Simulation summary

Formula & Functional & Remark & ΔG of adsorption at 200 °C and a pressure of 10 Pa, harmonic adsorbate model [eV] & ΔG of adsorption at 300 °C and a pressure of 10 Pa, harmonic adsorbate model [eV] & ΔG of adsorption at 400 °C and a pressure of 10 Pa, harmonic adsorbate model [eV] \\
\hline
AlCpI2 adsorbed on Al-terminated D023-ZrAl3(110) & RPBE//rev-vdW-DF2 & the same calculation in rev-vdW-DF2 missed its lab check on binding energies; some starts fell apart, so it may be short-lived & 0.30 & 0.57 & 0.85 \\
CH$_{3}$CH(CH$_{3}$)NCHCH$_{3}$ adspecies on the Al termination of Ni$_{2}$Al$_{3}$(10$\bar{1}$1) & RPBE//rev-vdW-DF2 & the same calculation in rev-vdW-DF2 missed its lab check on binding energies & 0.39 & 0.69 & 0.98 \\